When a surface Cu atom (bonded to 9 Cu, and to O of the adsorbate; 0.1 Å above the adsorbate-free surface's top heavy atom) beside intact adsorbed EtOH on bare Cu(111) (coverage 1.14 per nm²) is calculated with r2SCAN on r2SCAN+rVV10 geometries, the Bader charge of Cu (ground state) is 0.16 e and the Bader charge of Cu (with the core hole, counting its charge) is 0.66 e.